Computed values

When a C atom (in C7H12HfN; bonded to 3 H and N; C-N 1.46 Å) of the adsorbed product of the step O-Hf(C5H5)(NMe2)2* + H2 → O-HfH(C5H5)(NMe2)* + HNMe2 (earlier: HfCp(NMe2)3 binds at O-H and loses NMe2 as HNMe2) on α-cristobalite SiO2(101) with 4.9 Q³ silanols/nm² (surface concentration Γ = 0.61 nm⁻²) is calculated with HSE06 ΔSCF on r2SCAN+rVV10 geometries (remark: not checked against measurements; the product may have lower forms), the C 1s binding energy shift vs. C bound to 3 H and N in HfCp(NMe2)3 vapor is 0.65 eV.